Formula & Functional & Remark & Result \\
\hline
monolayer WTe$_{2}$ stacked on monolayer MoTeS & HSE06 with r2SCAN's spin-orbit shift & unreliable, as it has next to no gap & calculated band gap of MoTeS 1.49 eV; calculated band gap of WTe$_{2}$ 1.14 eV \\
Mo(110)/TiO2-ended SrTiO$_{3}$(001) & r2SCAN+rVV10 & - & interface spacing 1.87 Å \\
Si$_{1-x}$Ge$_{x}$ (x = 0.625)/Si$_{0.34375}$Ge$_{0.625}$Sn$_{0.03125}$ interface, strained to Si$_{0.34375}$Ge$_{0.625}$Sn$_{0.03125}$ (001) & HSE06 + spin-orbit coupling & - & ΔE$_{c}$ (Si$_{0.34375}$Ge$_{0.625}$Sn$_{0.03125}$ relative to Si$_{0.375}$Ge$_{0.625}$) 0.0806 eV; ΔE$_{v}$ (Si$_{0.375}$Ge$_{0.625}$ relative to Si$_{0.34375}$Ge$_{0.625}$Sn$_{0.03125}$) -0.0516 eV; calculated band gap of Si$_{0.375}$Ge$_{0.625}$ 0.850 eV; calculated band gap of Si$_{0.34375}$Ge$_{0.625}$Sn$_{0.03125}$ 0.879 eV \\
rhombohedral Ga$_{2}$O$_{3}$(0001)/orthorhombic LiB$_{3}$O$_{5}$(210) interface & r2SCAN+rVV10 & - & interfacial work of separation 1.11 J m-2; d$_{min}$ (film–substrate) 1.51 Å; interface dipole potential -0.206 eV \\